[DFT-r2SCAN] orthorhombic Pca2₁ HfO2, biaxial strain -3% in the (101) film plane, domain-wall-free switching through Pbcm with oxygen anions penetrating the cation planes (remark: the same calculation in r2SCAN+rVV10 missed its lab check; real films switch at far lower fields): homogeneous-switching coercive field from the path's steepest slope, forward = 15.7 MV/cm, backward intrinsic coercive field (maximum-slope estimate from the switching path) = 15.7 MV/cm
[r²SCAN+rVV10] wurtzite GaN with Lu on 41.7% of the cation sites, stress-free, one quasi-random Ga28Lu20N48 cell, uniform polarization reversal through the layered hexagonal structure (remark: this method missed its lab check; real films switch at far lower fields): homogeneous-switching coercive field from the path's steepest slope, forward = 17.3 MV/cm, backward intrinsic coercive field (maximum-slope estimate from the switching path) = 18.8 MV/cm
[DFT-PBEsol] Ce-alloyed polar Pca2₁ Hf0.25Zr0.75O2 with Ce on 3.12% of cation sites, zero pressure, single Zr24Hf7CeO64 SQS realization, uniform (no nucleation or domain walls) switching via Pbcm with through-plane O displacement past the cations (remark: the same calculation in r2SCAN+rVV10 missed its lab check; real films switch at far lower fields): homogeneous-switching coercive field from the path's steepest slope, forward = 14.8 MV/cm, backward intrinsic coercive field (maximum-slope estimate from the switching path) = 14.8 MV/cm
[DFT-PBEsol] wurtzite AlN with Zn on 8.33% of the cation sites and Si on 8.33% of the cation sites, (0001) film at -3% biaxial strain, one quasi-random Al40Zn4Si4N48 cell, uniform polarization reversal through the layered hexagonal structure (remark: the same calculation in r2SCAN+rVV10 missed its lab check; real films switch at far lower fields): homogeneous-switching coercive field from the path's steepest slope, forward = 51.4 MV/cm, backward intrinsic coercive field (maximum-slope estimate from the switching path) = 52.3 MV/cm
[DFT-r2SCAN] HfO2 (polar orthorhombic, No. 29) doped with Y and Nb on 3.12% and 3.12% of the cation sites respectively, zero pressure, single Hf30YNbO64 SQS realization, uniform (no nucleation or domain walls) switching via Pbcm with through-plane O displacement past the cations (remark: the same calculation in r2SCAN+rVV10 missed its lab check; real films switch at far lower fields): homogeneous-switching coercive field from the path's steepest slope, forward = 19.0 MV/cm, backward intrinsic coercive field (maximum-slope estimate from the switching path) = 19.3 MV/cm
[DFT-r2SCAN] polar Pca2₁ phase of ZrO2 with 18.8 cat.% Sb and compensating vacancies on 4.69% of O sites, zero pressure, single Zr26Sb6O61 SQS realization, uniform (no nucleation or domain walls) switching via Pbcm with through-plane O displacement past the cations (remark: the same calculation in r2SCAN+rVV10 missed its lab check; real films switch at far lower fields): homogeneous-switching coercive field from the path's steepest slope, forward = 17.4 MV/cm, backward intrinsic coercive field (maximum-slope estimate from the switching path) = 10.6 MV/cm
[DFT-PBEsol] AlN in the wurtzite structure, film orientation (0001), biaxial strain 0%, switching path: uniform, via layered hexagonal (remark: the same calculation in r2SCAN+rVV10 missed its lab check; real films switch at far lower fields): homogeneous-switching coercive field from the path's steepest slope, forward = 36.5 MV/cm, backward intrinsic coercive field (maximum-slope estimate from the switching path) = 36.7 MV/cm
[r²SCAN+rVV10] polar Pca2₁ phase of HfO2 with 3.12 cat.% Ba and compensating vacancies on 1.56% of O sites, (001) thin film, in-plane biaxial strain -3%, one Hf31BaO63 quasirandom supercell, homogeneous ferroelectric switching along the Pbcm path in which O²⁻ penetrates the cation planes (remark: this method missed its lab check; real films switch at far lower fields): homogeneous-switching coercive field from the path's steepest slope, forward = 21.1 MV/cm, backward intrinsic coercive field (maximum-slope estimate from the switching path) = 18.8 MV/cm
[DFT-r2SCAN] polar Pca2₁ phase of HfO2 with 3.12 cat.% Sr and compensating vacancies on 1.56% of O sites, ε = -3% (biaxial), (001) film, Hf31SrO63 SQS supercell, uniform P reversal, spacer and polar layers trading places (remark: the same calculation in r2SCAN+rVV10 missed its lab check; real films switch at far lower fields): homogeneous-switching coercive field from the path's steepest slope, forward = 16.7 MV/cm, backward intrinsic coercive field (maximum-slope estimate from the switching path) = 15.5 MV/cm
[DFT (LDA)] wurtzite GaN with Lu on 33.3% of the cation sites, stress-free, one quasi-random Ga32Lu16N48 cell, uniform polarization reversal through the layered hexagonal structure (remark: the same calculation in r2SCAN+rVV10 missed its lab check; real films switch at far lower fields): homogeneous-switching coercive field from the path's steepest slope, forward = 21.0 MV/cm, backward intrinsic coercive field (maximum-slope estimate from the switching path) = 21.0 MV/cm
[DFT-PBEsol] polar Pca2₁ phase of HfO2 with 6.25 cat.% Sc and compensating vacancies on 1.56% of O sites, zero pressure, single Hf30Sc2O63 SQS realization, uniform (no nucleation or domain walls) switching via Pbcm with through-plane O displacement past the cations (remark: the same calculation in r2SCAN+rVV10 missed its lab check; real films switch at far lower fields): homogeneous-switching coercive field from the path's steepest slope, forward = 18.6 MV/cm, backward intrinsic coercive field (maximum-slope estimate from the switching path) = 18.3 MV/cm
[DFT-PBEsol] polar orthorhombic (Pca2_1) HfO2, Y on 3.12% of cation sites, Sc on 3.12% of cation sites, compensating O vacancies on 1.56% of O sites, stress-free, one Hf30YScO63 SQS, homogeneous ferroelectric reversal along the tetragonal-mediated path (remark: the same calculation in r2SCAN+rVV10 missed its lab check; real films switch at far lower fields): homogeneous-switching coercive field from the path's steepest slope, forward = 15.0 MV/cm, backward intrinsic coercive field (maximum-slope estimate from the switching path) = 14.1 MV/cm
[r²SCAN+rVV10] polar Pca2₁ phase of HfO2 with 3.12 cat.% Ca and compensating vacancies on 1.56% of O sites, (001) thin film, in-plane biaxial strain -1%, one Hf31CaO63 quasirandom supercell, homogeneous ferroelectric switching along the Pbcm path in which O²⁻ penetrates the cation planes (remark: this method missed its lab check; real films switch at far lower fields): homogeneous-switching coercive field from the path's steepest slope, forward = 20.7 MV/cm, backward intrinsic coercive field (maximum-slope estimate from the switching path) = 20.0 MV/cm
[DFT (LDA)] polar Pca2₁ phase of ZrO2 with 6.25 cat.% Sc and compensating vacancies on 1.56% of O sites, (001) thin film, in-plane biaxial strain +3%, one Zr30Sc2O63 quasirandom supercell, homogeneous ferroelectric switching along the Pbcm path in which O²⁻ penetrates the cation planes (remark: the same calculation in r2SCAN+rVV10 missed its lab check; real films switch at far lower fields): homogeneous-switching coercive field from the path's steepest slope, forward = 13.7 MV/cm, backward intrinsic coercive field (maximum-slope estimate from the switching path) = 13.5 MV/cm
[r²SCAN+rVV10] Sn-alloyed polar Pca2₁ HfO2 with Sn on 3.12% of cation sites, zero external stress, one special quasi-random Hf31SnO64 cell, domain-wall-free switching with interchange of the spacer and polar layers (remark: this method missed its lab check; real films switch at far lower fields): homogeneous-switching coercive field from the path's steepest slope, forward = 15.6 MV/cm, backward intrinsic coercive field (maximum-slope estimate from the switching path) = 15.7 MV/cm
[DFT-r2SCAN] wz-AlN with a cation-site Sc concentration of 16.7%, biaxially strained (+3%) (0001) film, single Al40Sc8N48 SQS, coherent polarization reversal through the layered hexagonal phase (remark: the same calculation in r2SCAN+rVV10 missed its lab check; real films switch at far lower fields): homogeneous-switching coercive field from the path's steepest slope, forward = 17.4 MV/cm, backward intrinsic coercive field (maximum-slope estimate from the switching path) = 17.5 MV/cm
[DFT (LDA)] polar orthorhombic (Pca21) Hf0.5Zr0.5O2 with Al on 6.25% of the cation sites, Ce on 3.12% of the cation sites and compensating vacancies on 1.56% of the O sites, stress-free, one quasi-random Zr15Hf14Al2CeO63 cell, uniform polarization reversal with the polar and spacer layers swapping roles (remark: the same calculation in r2SCAN+rVV10 missed its lab check; real films switch at far lower fields): homogeneous-switching coercive field from the path's steepest slope, forward = 9.1 MV/cm, backward intrinsic coercive field (maximum-slope estimate from the switching path) = 10.3 MV/cm
[DFT (LDA)] wz-AlN with a cation-site Sc concentration of 41.7%, biaxially strained (0%) (0001) film, single Al28Sc20N48 SQS, coherent polarization reversal through the layered hexagonal phase (remark: the same calculation in r2SCAN+rVV10 missed its lab check; real films switch at far lower fields): homogeneous-switching coercive field from the path's steepest slope, forward = 12.2 MV/cm, backward intrinsic coercive field (maximum-slope estimate from the switching path) = 12.4 MV/cm
[DFT (LDA)] wurtzite AlN co-doped with Mg on 8.33% of cation sites and O on 8.33% of anion sites, 0 GPa, one Al44Mg4N44O4 quasirandom supercell, spatially uniform +P to −P switching through P6_3/mmc (remark: the same calculation in r2SCAN+rVV10 missed its lab check; real films switch at far lower fields): homogeneous-switching coercive field from the path's steepest slope, forward = 23.7 MV/cm, backward intrinsic coercive field (maximum-slope estimate from the switching path) = 23.7 MV/cm
[DFT-PBEsol] Ce-alloyed polar Pca2₁ HfO2 with Ce on 6.25% of cation sites, (001) thin film, in-plane biaxial strain +2%, one Hf30Ce2O64 quasirandom supercell, homogeneous ferroelectric switching along the Pbcm path in which O²⁻ penetrates the cation planes (remark: the same calculation in r2SCAN+rVV10 missed its lab check; real films switch at far lower fields): homogeneous-switching coercive field from the path's steepest slope, forward = 16.5 MV/cm, backward intrinsic coercive field (maximum-slope estimate from the switching path) = 16.5 MV/cm
[r²SCAN+rVV10] polar Pca2₁ phase of Hf0.5Zr0.5O2 with 6.25 cat.% Gd and compensating vacancies on 1.56% of O sites, Hf15Zr15Gd2O63 SQS (one configuration), (111) film strained biaxially by +1%, collective polarization reversal, o-t-o path (remark: this method missed its lab check; the tetragonal structure is distorted; real films switch at far lower fields): homogeneous-switching coercive field from the path's steepest slope, forward = 10.6 MV/cm, backward intrinsic coercive field (maximum-slope estimate from the switching path) = 7.9 MV/cm
[r²SCAN+rVV10] polar orthorhombic (Pca21) Hf0.5Zr0.5O2 with Ti on 6.25% of the cation sites, stress-free, one quasi-random Hf15Zr15Ti2O64 cell, uniform polarization reversal through the tetragonal structure (remark: this method missed its lab check; real films switch at far lower fields): homogeneous-switching coercive field from the path's steepest slope, forward = 11.5 MV/cm, backward intrinsic coercive field (maximum-slope estimate from the switching path) = 14.1 MV/cm
[DFT-r2SCAN] polar orthorhombic (Pca21) HfO2 with uncompensated vacancies on 1.56% of the O sites, (111) film at 0% biaxial strain, Hf32O63 cell, uniform polarization reversal through the tetragonal structure (remark: the same calculation in r2SCAN+rVV10 missed its lab check; real films switch at far lower fields): homogeneous-switching coercive field from the path's steepest slope, forward = 19.1 MV/cm, backward intrinsic coercive field (maximum-slope estimate from the switching path) = 19.2 MV/cm
[DFT-r2SCAN] wurtzite Al0.75Sc0.25N with 8.33% of the anions replaced by P, 0 GPa, one Al36Sc12P4N44 quasirandom supercell, spatially uniform +P to −P switching through P6_3/mmc (remark: the same calculation in r2SCAN+rVV10 missed its lab check; real films switch at far lower fields): homogeneous-switching coercive field from the path's steepest slope, forward = 25.2 MV/cm, backward intrinsic coercive field (maximum-slope estimate from the switching path) = 22.8 MV/cm
[DFT (LDA)] polar o-phase of ZrO2 (space group Pca2_1) doped with Mo at 12.5% of cation sites and charge-balanced by vacancies on 6.25% of cation sites, stress-free, one Zr26Mo4O64 SQS, homogeneous ferroelectric reversal along the tetragonal-mediated path (remark: the same calculation in r2SCAN+rVV10 missed its lab check; the tetragonal structure is distorted; real films switch at far lower fields): homogeneous-switching coercive field from the path's steepest slope, forward = 33.1 MV/cm, backward intrinsic coercive field (maximum-slope estimate from the switching path) = 27.9 MV/cm
[r²SCAN+rVV10] C-alloyed polar Pca2₁ Hf0.5Zr0.5O2 with C on 3.12% of cation sites, zero external stress, one special quasi-random Zr16Hf15CO64 cell, domain-wall-free switching with interchange of the spacer and polar layers (remark: this method missed its lab check; real films switch at far lower fields): homogeneous-switching coercive field from the path's steepest slope, forward = 13.4 MV/cm, backward intrinsic coercive field (maximum-slope estimate from the switching path) = 7.8 MV/cm
[DFT-PBEsol] polar orthorhombic (Pca21) Hf0.5Zr0.5O2 with Al on 6.25% of the cation sites and compensating vacancies on 1.56% of the O sites, (001) film at 0% biaxial strain, one quasi-random Hf15Zr15Al2O63 cell, uniform polarization reversal through the tetragonal structure (remark: the same calculation in r2SCAN+rVV10 missed its lab check; the tetragonal structure is distorted; real films switch at far lower fields): homogeneous-switching coercive field from the path's steepest slope, forward = 8.3 MV/cm, backward intrinsic coercive field (maximum-slope estimate from the switching path) = 5.4 MV/cm
[r²SCAN+rVV10] polar orthorhombic (Pca21) Hf0.5Zr0.5O2 with Y on 6.25% of the cation sites and compensating vacancies on 1.56% of the O sites, (001) film at -3% biaxial strain, one quasi-random Hf15Zr15Y2O63 cell, uniform polarization reversal with oxygen crossing the cation planes, through Pbcm (remark: this method missed its lab check; real films switch at far lower fields): homogeneous-switching coercive field from the path's steepest slope, forward = 18.0 MV/cm, backward intrinsic coercive field (maximum-slope estimate from the switching path) = 15.9 MV/cm
[DFT-PBEsol] orthorhombic Pca2₁ Hf0.5Zr0.5O2, ε = -3% (biaxial), (001) film, Hf16Zr16O64 SQS supercell, uniform P reversal, spacer and polar layers trading places (remark: the same calculation in r2SCAN+rVV10 missed its lab check; real films switch at far lower fields): homogeneous-switching coercive field from the path's steepest slope, forward = 16.4 MV/cm, backward intrinsic coercive field (maximum-slope estimate from the switching path) = 16.2 MV/cm
[DFT-r2SCAN] polar Pca2₁ phase of HfO2 with 18.8 cat.% Sc and compensating vacancies on 4.69% of O sites, zero external stress, one special quasi-random Hf26Sc6O61 cell, domain-wall-free switching with interchange of the spacer and polar layers (remark: the same calculation in r2SCAN+rVV10 missed its lab check; the polar phase is strongly distorted; a more distorted form of the stress-free polar phase is lower; real films switch at far lower fields): homogeneous-switching coercive field from the path's steepest slope, forward = 7.0 MV/cm, backward intrinsic coercive field (maximum-slope estimate from the switching path) = 2.0 MV/cm
[DFT-PBEsol] wurtzite GaN with Be on 6.25% of the cation sites and compensating vacancies on 2.08% of the N sites, stress-free, one quasi-random Ga45Be3N47 cell, uniform polarization reversal through the layered hexagonal structure (remark: the same calculation in r2SCAN+rVV10 missed its lab check; real films switch at far lower fields): homogeneous-switching coercive field from the path's steepest slope, forward = 39.7 MV/cm, backward intrinsic coercive field (maximum-slope estimate from the switching path) = 38.8 MV/cm
[DFT-r2SCAN] polar Pca2₁ phase of HfO2 with 9.38 cat.% Pb and compensating vacancies on 4.69% of O sites, zero external stress, one special quasi-random Hf29Pb3O61 cell, domain-wall-free switching with interchange of the spacer and polar layers (remark: the same calculation in r2SCAN+rVV10 missed its lab check; real films switch at far lower fields): homogeneous-switching coercive field from the path's steepest slope, forward = 9.6 MV/cm, backward intrinsic coercive field (maximum-slope estimate from the switching path) = 5.6 MV/cm